First-principles data

Q: What does r²SCAN give for an Ir atom occupying a C lattice site (IrC) in 4H-carborundum [P63mc] (+1 charged defect on a quasi-cubic C site of the 4H lattice)?
A: The Ir self-force constant along the softest principal axis is 29.7 eV/Å², the middle eigenvalue of the on-site force-constant matrix of Ir is 29.7 eV/Å² and the largest eigenvalue of the on-site force-constant matrix of Ir is 29.8 eV/Å².